Simulation summary

Compound & Space group & Case & Functional & Remark & Result \\
\hline
rutile TiO2 with 1 Al for Ti and 1 Ta for Ti in 16 formula units & - & lowest arrangement found, stress-free, space group Fmmm & r²SCAN+rVV10 & not checked against measurements & O-projected weight of the valence band edge 0.98; fractional contribution of titanium to the conduction band edge 0.95 \\
reactant complex of the gas-phase reaction Al(CH3CH(CH3)O)(CH3)2 + cyclo[NHSiH2NHSiH2] → Al(cyclo[NSiH2NHSiH2])(CH3)2 + CH3CH(CH3)OH & - & singlet; second reactant: a molecular model of a silazane ring of two Si; surface modeled: silicon nitride & ωB97X-D3(BJ) & - & H–O distance (bond formed in the reaction) 3.62 Å; Mayer bond order (MBO) of the H–O bond created during the reaction 0.00 \\
non-crystalline InGaZnO₄ & - & Ga atom (bonded to 5 O; 3.04 Å from the defect) at an O vacancy holding one H (charge -1; as H on metal; the missing O was bonded to 1 In, 1 Ga and 1 Zn; nearest metals In at 1.5 Å, Ga at 1.6 Å, Ga at 2.6 Å, Ga at 3.5 Å and Ga at 3.6 Å) & LAK on r²SCAN geometries & such values missed their lab check; a learned potential made the glass; the structure isn't a minimum in HSE06; metals trap two of the electrons, and in HSE06 such forms are almost never as stable as charge +1 & ⁷¹Ga quadrupolar coupling constant C_Q 9.7 MHz \\
H₂ adsorbed on the Ru(0001) surface precovered with 7.9 × 10^14 O atoms/cm² & - & supercell area of 1.02 nm² & rev-vdW-DF2 & this method missed its lab check on clean surfaces; it may split as it lands & change in adsorption energy relative to the clean surface (positive = weaker binding) 0.19 eV \\
free-standing Hf₀.₅Zr₀.₅O₂ slab (parent phase: tetragonal P42/nmc, orientation: (100), cation layers: 8) & - & 1 O replaced (2 F for each) per 37 Å² surface cell per side, layer-by-layer Hf/Zr ordering, indices of the 3.6 × 3.6 × 5.2 Å bulk cell & HSE06 on r²SCAN+rVV10 geometries & not checked against measurements; it may have no barrier to the lower form; only metastable; the k-mesh can miss a band edge & energy from the valence band maximum to the vacuum level (average of both surfaces) 9.04 eV; mean electron affinity of the two faces 3.26 eV; calculated band gap E_g (counting any surface states) 5.78 eV \\
bare Mo(110) versus amorphous SiO2 with 4.1 OH per nm² & - & initial uptake of Mo(CO)6 after the inhibitor benzenethiol (100 Pa; a layer with a one-molecule gap in each cell wherever it stays), precursor at 10 Pa & transition-state theory on optB88-vdW//r²SCAN+rVV10 (no better than guessing on published processes) & r2SCAN+rVV10 missed its lab check on sticking probabilities; first steps on ideal surfaces, not a film's selectivity; one patch of a glass that a learned potential made; the slab has a lower form; this approach missed its lab check on selectivity; uptake on Mo(110) may be too high & log10 of the Mo(110)/SiO₂ uptake rate ratio at 150 °C 7.1; log10 of the Mo(110)/SiO₂ uptake rate ratio at 250 °C 6.6; log10 of the Mo(110)/SiO₂ uptake rate ratio at 350 °C 6.2 \\
methylated amorphous SiO2 (a model of SiOCH), with 2.8 Si-CH3 and 1.4 OH per nm² & - & reaction O-H* + Ge2H6 → O-GeH3* + GeH4, 1.45 nm² cell, gas at 10 Pa & transition-state theory on rev-vdW-DF2//r²SCAN+rVV10 & this method missed its lab check on sticking probabilities; one patch of a glass that a learned potential made; the slab may have a lower form; with estimated vibrations & log10 of the net turnover frequency in s⁻¹ at 150 °C, neglecting competing reactions -18.3; log10 of the net turnover frequency in s⁻¹ at 250 °C, neglecting competing reactions -14.7; log10 of the net turnover frequency in s⁻¹ at 350 °C, neglecting competing reactions -12.2; log10 of the net turnover frequency in s⁻¹ at 450 °C, neglecting competing reactions -10.4 \\
gas-phase dissociative electron attachment e⁻ + Zr(SiH3)(OMe)3 → Zr(SiH3)(OMe)2⁻ + OCH3 & - & - & r²SCAN-D4//ωB97X-D3(BJ) & not checked against measurements; a ground state's spin is unsure & thermodynamic threshold energy at 0 K 4.19 eV \\
gaseous fluorodimethylaluminium (AlMe2F) & - & C atom (bonded to 3 H and Al; one of 2 alike), free molecule & r²SCAN+rVV10 & - & bond distance R(C–H) 1.09 Å; bond distance R(C–Al) 1.94 Å \\
(2×1)-reconstructed Si(100) carrying one H on every dimer atom & - & etch step (*Si)SiH3 + *Si-H → *Si-*Si + SiH4(g), where the two that stay were already bonded before the step (SiH4 leaving, with a neighbour's H; once the site has reacted with 2 H2), 1.18 nm² supercell & rev-vdW-DF2//r²SCAN+rVV10 & not checked against measurements & E_rxn to the separated products, best site found 1.40 eV; E_rxn to the adsorbed product state 1.54 eV \\
free-standing HfO₂ slab (parent phase: tetragonal P42/nmc, orientation: (110), cation layers: 6) & - & top and bottom surfaces each with 4 H₂O added per 26 Å², Miller indices of the 3.6 × 3.6 × 5.2 Å cell & r²SCAN+rVV10 & not checked against measurements & relative change in interlayer spacing from the bulk value for cation layers 1 and 2 (layer 1 at the surface, mean of the two faces) 0.0 %; relative change in interlayer spacing from the bulk value for cation layers 2 and 3 (layer 1 at the surface, mean of the two faces) -0.3 %; relative change in interlayer spacing from the bulk value for cation layers 3 and 4 (layer 1 at the surface, mean of the two faces) 0.1 % \\
gaseous In(allyl)Me & - & name: (allyl)(methyl)indium & r²SCAN-D4//ωB97X-D3(BJ) & not checked against measurements; a structure keeps a stray imaginary mode & electron affinity E(optimized neutral) − E(optimized anion) 1.59 eV; anion vertical detachment energy 1.96 eV \\
monoclinic zirconia & - & W replacing Zr, overall spin moment 2 μB when the defect charge is 0, 3 μB when it is -1 & HISS & the host also self-traps holes; such values missed their lab check & free-to-bound emission linewidth at 0 K (hole capture in charge state -1) 0.50 eV \\
tetragonal rutile tin dioxide & - & Ta in an interstitial position, μ_i = μ_i(pure element) for every species & hybrid DFT (HSE06) & a lower state may be missing; a hybrid suits this metal reservoir poorly; not checked against measurements & ΔE_f(q = +3) with the Fermi energy at the VBM -6.64 eV \\
Ag-on-Ru substitutional defect at a CsCl-type RuAl Σ5 (310)[001] symmetric tilt CSL boundary & - & solute coverage of 3.55 nm⁻² & PBEsol + Landauer transport & the same calculation in r2SCAN missed its lab check on pure metals' clean boundaries; the solute hardly binds there; the solute's site lies off the boundary plane; may not be converged & excess specific resistance relative to the clean boundary -0.19 fΩ m²; areal resistance 2.06 fΩ m²; electron reflection coefficient R (mean) 73.0 %; specific Landauer conductance (per unit area) 0.3550 ×10¹⁵ S/m² \\
bilayer of GaSe-type Ga2SSe (Se-Ga-Ga-S from the bottom) on H-MoTe2 sliding from AbA BccB to AbA CaaC stacking & - & site order bottom to top, uppercase = anion, coherently strained layers & HSE06-D3(BJ) on r²SCAN+rVV10 geometries & not checked against measurements & shift in the vacuum electrostatic potential step, Δ(V_above − V_below) 53.9 mV; 2D ferroelectric polarization (half the magnitude of the out-of-plane dipole change per area on switching) 0.239 pC/m \\
a-Si₃N₄ surface model with 4.3 NH₂ sites and 4.3 NH sites per nm² & - & etch step (*N)3SiF + HF(g) + NH3(g) → (*N)2SiF2 + *NH + NH3(g) (HF breaking the Si-N back bond, with NH3 as the proton's relay), Si site with initial bond lengths Si-F 1.60 Å and Si-N 1.73, 1.76, 1.78 Å, breaking the 1.73 Å bond, 1.16 nm² cell & HSE06-D3(BJ)//r²SCAN+rVV10 & not checked against measurements; a better way to the gas may need less; its edge-sharing tetrahedra may be unusually reactive; one patch of a glass that a learned potential made; one site of one small amorphous model; other bonds change too; the surface is metastable, as it has a lower form & desorption energy E_des of the volatile product 0.47 eV \\
adsorbate-free Ir(111) & - & C atom (bonded to 3 C and Pt) of intact adsorbed Pt(MeCp)Me3, θ = 0.98 nm⁻² & RPBE ΔSCF on r²SCAN+rVV10 geometries & its lab check passed, but had no case like this & C 1s core-electron binding energy (CEBE) from E_F on a scale anchored to one measured line 284.51 eV \\
the reaction cyclo[CH(SiH)CHCHCHCH]* → cyclo[CH(Si)CHCHCHCH]* + H* on Si-terminated CoSi2(111) & - & - & optB88-vdW//rev-vdW-DF2 & the same calculation in rev-vdW-DF2 missed its lab check & activation barrier relative to the adsorbed reactant 0.92 eV \\
Hf₀.₅Zr₀.₅O₂ in the tetragonal P42/nmc phase with 6.25% silicon substitution on the cation sublattice & - & coherent with the (001) plane of the polar phase at -1% biaxial strain, in its own most stable orientation, one SQS supercell (Hf₁₅Zr₁₅Si₂O₆₄) & DFT (PBEsol) & not checked against measurements; the tetragonal cell is distorted, and is tetragonal only on average & average high-frequency dielectric constant ε_∞ 5.20 \\
tetragonal (P42/nmc) HfO2 with In on 12.5% of the cation sites and compensating vacancies on 3.12% of the O sites & - & stress-free, one quasi-random Hf28In4O62 cell & DFT-LDA & not checked against measurements; the tetragonal cell is distorted, and is tetragonal only on average; the cell is held, and may deform if free & average high-frequency dielectric constant ε_∞ 5.14 \\
(001) silicon with HfO₂ over an interlayer of SiO₂ & - & O atom (bonded to 2 Si at 1.62 Å with an angle of 147°; 3.4 Å from the defect's centre; 2.5 Å into the amorphous SiO2 from the Si/SiO2 interface at the channel's upper face) at a Si dangling bond (backed by two Si and one O) with added CH3 (charge 0; 0.2 Å into the amorphous SiO2 from the Si/SiO2 interface at the channel's upper face) in a stack & PBEsol ΔSCF on HSE06 geometries & atoms' shifts narrowly missed their lab check; one small model of the interface & O 1s core-level shift relative to the same atom in the defect-free structure 0.01 eV; O 1s binding-energy shift excluding final-state screening, vs. the same atom with no defect 0.08 eV; final-state relaxation contribution to the O 1s BE shift vs. the same atom with no defect -0.07 eV \\
amorphous In-Ga-Zn oxide (In:Ga:Zn = 4:2:3) & - & 32 In atoms, defect-free, quenched sample 4 & LAK on r²SCAN geometries & such values missed their lab check, which had only other elements; a learned potential made the glass & site-averaged absolute value of C_Q for ¹¹⁵In (all In sites) 207 MHz; average absolute ¹¹⁵In NQCC (C_Q) across the 14 sites bonded to 5 O atoms 221 MHz; average absolute ¹¹⁵In NQCC (C_Q) across the 17 sites bonded to 6 O atoms 197 MHz \\
Ruddlesden-Popper Sr₂TiO₄ with 2 Ti replaced by Zr per 4 formula units & - & lowest-energy arrangement identified, zero stress, space group P21/c & HSE06 on r²SCAN+rVV10 geometries & not checked against measurements & calculated band gap E_g 4.12 eV \\
CaTiO₃-based perovskite alloy with 1 Mg on the Ti sublattice and 2 La on the Ca sublattice per 8 formula units & - & most favorable arrangement found, cell and ions relaxed, space group P1, referred to pseudo-cubic axes a ≤ b ≤ c & DFT (PBEsol) & not checked against measurements; the perovskite cell's tilts and polarity may come from its cation order & average inter-octahedral bond angle at the shared anions 154.2 °; maximum absolute deviation of the lattice angles α, β, γ from 90° 0.8 ° \\
the reactant complex of the gas-phase protolysis WCl5 + CH3OH → W(CH3O)Cl4 + HCl & - & doublet & PBE0-D3(BJ)//ωB97X-D3(BJ) & not checked against measurements; strong spin-orbit coupling is left out & ΔH_298 with respect to the isolated reactants -76.9 kJ/mol \\
reaction Mo(CH2CHCH2)Cp(CO)2* → Mo(cyclo[CCHCHCHCH])(CH2CHCH2)(CO)2* + H* on Mo(111) & - & - & r²SCAN+rVV10//rev-vdW-DF2 & the same calculation in rev-vdW-DF2 missed its lab check & activation barrier relative to the adsorbed reactant 0.76 eV; energy of the activated complex relative to the reactant in the gas phase -3.76 eV \\
AlN(10-10), with one NH2 on each top Al and one H on each top N, after adsorbing 4.3 HF per nm² & - & 0.93 nm² supercell & r²SCAN+rVV10 & from a provisional projection & ICOHP(F-Al), mean for added F bonded to 1 Al -7.04 eV; mean BO(F–Al) by ICOBI, added F bonded to 1 Al 0.55 \\
amorphous multicomponent oxide with In, Ga and Zn cations in a mole ratio of 1:3:2 & - & Ga atom (neighbours O at 1.82, 1.82 and 1.83 Å; nearest metal Zn at 2.84 Å; 1.92 Å from the defect) with the most spin in its sphere at an O vacancy (charge +1; the missing O was bonded to 2 Ga and 1 Zn; nearest metals Ga at 1.8 Å, Ga at 1.9 Å, Zn at 2.7 Å, Ga at 3.5 Å and Zn at 3.6 Å) & HSE06 on r²SCAN geometries & not checked against measurements; a learned potential made the glass; this method's Ga and In couplings were 30 to 70% too small in two measured radicals; the isotropic part lacks core polarization; this form is never the stable one in HSE06 & ⁶⁹Ga isotropic hyperfine coupling constant 946 MHz; principal hyperfine parameter A_ii(⁶⁹Ga), smallest by absolute value 888 MHz; intermediate-magnitude principal component of the gallium-69 hyperfine interaction 893 MHz; principal ⁶⁹Ga hyperfine coupling constant of largest magnitude 1057 MHz \\
the reaction SiBr2Cl2* → SiBr2Cl* + Cl* on Si-terminated hexagonal MoSi2(10-11) & - & - & rev-vdW-DF2 & - & r(Si···Cl) of the scissile bond in the transition structure 2.22 Å; absolute value of the transition-state imaginary frequency, frozen slab 77 cm-1; net QTAIM charge on the adsorbate in the transition state -0.30 e; ΔZPE‡ (forward) -0.03 eV \\
zinc-blende GaAs & F-43m & Si on Ga's site, charge +1, Td symmetry & PBEsol at r²SCAN's lattice & - & ⟨d(Si–As)⟩ (defect Si, 4 neighbors, 64-site cell, 1 k-point) 2.402 Å \\
initially unpassivated NiAl(110) with iodine adsorbed to an areal density of 8.7 atoms/nm² & - & reaction 1/2 I2(g) → I(surface), 0.92 nm² supercell & RPBE//r²SCAN+rVV10 & r2SCAN+rVV10 missed its lab check; a rebuilt layer, which a real surface needn't reach & cumulative average reaction energy up to this coverage, starting from zero -0.77 eV; mean energy change of the reaction on going from 4.3 nm⁻² to this coverage -0.44 eV \\